Computed values

Rb$_{2}$HfIBr$_{5}$ in I4mm, [110]–[001] shear strain: +0.75% by r2SCAN (remark: without LO-TO splitting) -> highest phonon wavenumber at q = 0 (without LO–TO splitting) 200 cm^-1
CuPd$_{2}$Sn in Fm$\bar{3}$m by PBEsol+D3(BJ)-ATM (remark: without LO-TO splitting) -> highest phonon wavenumber at q = 0 (without LO–TO splitting) 195 cm^-1